At the PBEsol level, a two-dimensional (2D) nanosheet of hafnium silicon telluride shows an E_vac − EF of 4.66 eV.
At the PBEsol level, a two-dimensional (2D) nanosheet of MoZrTaSe₆ (remark: doubtful) shows an E_vac − EF of 5.03 eV.